Calculated properties

## SrNb3O6 [R3m]
vdW-DF-C09 results
electronic density of states near the Fermi level (within about 0.4 eV): 0.441 states/eV per atom

## SnCuO2 [P4mm, tetragonal]
PBE+D3(BJ) results
remark: doubtful
electronic density of states near the Fermi level (within about 0.4 eV): 0.424 states/eV per atom

## TiP-type ZrAs
PBE results
electronic density of states near the Fermi level (within about 0.4 eV): 0.358 states/eV per atom

## ZrReSi [P31m]
LAK results
electronic density of states near the Fermi level (within about 0.4 eV): 0.238 states/eV per atom

## MoW2N3 [R32, rhombohedral], neutral nitrogen vacancy defect, supercell of 24 atoms
revTPSS results
electronic density of states near the Fermi level (within about 0.4 eV): 0.446 states/eV per atom

## NbV3O8 [Cmmm], neutral O vacancy (site 2 of 3), 24-atom cell
r2SCAN results
electronic density of states near the Fermi level (within about 0.4 eV): 0.295 states/eV per atom
spin polarization around the Fermi energy: 98.60 %
total spin magnetic moment of the cell: 10 Bohr magnetons
maximum spin magnetic moment on a single atom: 1.358 Bohr magnetons

## 2H-NbSe2 [P63/mmc], neutral Se vacancy, 24-atom cell
PBE results
remark: doubtful
electronic density of states near the Fermi level (within about 0.4 eV): 0.536 states/eV per atom

## NbTaTi2Si4 [Pmmm]
WC results
electronic density of states near the Fermi level (within about 0.4 eV): 0.514 states/eV per atom

## KPbP [Imma]
LDA results
remark: doubtful
electronic density of states near the Fermi level (within about 0.4 eV): 0.272 states/eV per atom

## SnCSi6 [P-42m, tetragonal]
LDA results
electronic density of states near the Fermi level (within about 0.4 eV): 0.203 states/eV per atom

## TaNb5As3P3 [Cm]
LAK results
electronic density of states near the Fermi level (within about 0.4 eV): 0.211 states/eV per atom

## ordered Bi2Te0.5Se0.5 [P-3m1, trigonal], bromine-on-tellurium substitution, 25% Br substitution
optB88-vdW results
remark: doubtful
electronic density of states near the Fermi level (within about 0.4 eV): 0.408 states/eV per atom

## Pt3PdGe2Si2 [Pm], Ga substituting for Ge (site 2 of 2), 12.5% Ga
WC results
electronic density of states near the Fermi level (within about 0.4 eV): 0.252 states/eV per atom

## CoNiSi4 [R-3m, rhombohedral], germanium-on-silicon substitution (10-fold site), 1-in-16 replacement
LDA results
electronic density of states near the Fermi level (within about 0.4 eV): 0.205 states/eV per atom

## TiPtNiAl3 [Amm2, orthorhombic], magnesium-on-titanium substitution, 16.7% Mg substitution
PBEsol results
electronic density of states near the Fermi level (within about 0.4 eV): 0.514 states/eV per atom

## TaMoS3Se [P3m1, trigonal], neutral sulfur-on-tantalum antisite defect, supercell of 24 atoms
PBE results
electronic density of states near the Fermi level (within about 0.4 eV): 0.153 states/eV per atom

## ordered Sn0.5Ge0.5 [F-43m, cubic]
WC results
electronic density of states near the Fermi level (within about 0.4 eV): 0.078 states/eV per atom

## CaPtGa [Pnma, orthorhombic]
r2SCAN+SOC results
electronic density of states near the Fermi level (within about 0.4 eV): 0.503 states/eV per atom

## VW2NbS8 [P3m1]
PBE+D3(BJ) results
electronic density of states near the Fermi level (within about 0.4 eV): 0.305 states/eV per atom
spin polarization around the Fermi energy: -13.06 %
maximum spin magnetic moment on a single atom: 0.778 Bohr magnetons

## Sc4Co7Ge6 [Im-3m, cubic], silicon-on-germanium substitution, 16.7% Si substitution
LDA results
electronic density of states near the Fermi level (within about 0.4 eV): 0.587 states/eV per atom

## InC [Fm-3m]
r2SCAN results
electronic density of states near the Fermi level (within about 0.4 eV): 0.506 states/eV per atom

## ordered MoSSe0.25Te0.75 [P3m1, trigonal]
LDA results
electronic density of states near the Fermi level (within about 0.4 eV): 0.082 states/eV per atom

## delta-MoN [P63mc, hexagonal], sulfur-on-nitrogen substitution (site 2 of 2), 1-in-16 replacement
PBE results
electronic density of states near the Fermi level (within about 0.4 eV): 0.432 states/eV per atom

## ZrTaC2 [R-3m, rhombohedral], neutral carbon vacancy defect, supercell of 28 atoms
PBE results
electronic density of states near the Fermi level (within about 0.4 eV): 0.259 states/eV per atom

## Heusler LiPd2Ga, neutral palladium-on-lithium antisite defect, supercell of 32 atoms
AM05 results
remark: doubtful
electronic density of states near the Fermi level (within about 0.4 eV): 0.367 states/eV per atom

## Na6GeSe [P-6m2, hexagonal], neutral sodium vacancy defect (3-fold site), supercell of 24 atoms
PBEsol results
electronic density of states near the Fermi level (within about 0.4 eV): 0.222 states/eV per atom

## RuPdSi4 [R-3m, rhombohedral]
r2SCAN results
electronic density of states near the Fermi level (within about 0.4 eV): 0.336 states/eV per atom

## MoTe2, sheet
revPBE results
electronic density of states near the Fermi level (within about 0.4 eV): 0.290 states/eV per atom

## Hf3Ni2Si3 [Cmcm, orthorhombic]
PBEsol results
electronic density of states near the Fermi level (within about 0.4 eV): 0.502 states/eV per atom

## NbZr3O8 [Pmm2, orthorhombic], neutral oxygen vacancy defect (site 2 of 6), supercell of 24 atoms
rVV10 results
remark: doubtful
electronic density of states near the Fermi level (within about 0.4 eV): 0.336 states/eV per atom

## CSi3 [P-4m2, tetragonal]
r2SCAN results
electronic density of states near the Fermi level (within about 0.4 eV): 0.090 states/eV per atom

## Sn2Si4C5Ge [P3m1, trigonal], bismuth-on-silicon substitution (site 4 of 4), 25% Bi substitution
PBEsol results
electronic density of states near the Fermi level (within about 0.4 eV): 0.056 states/eV per atom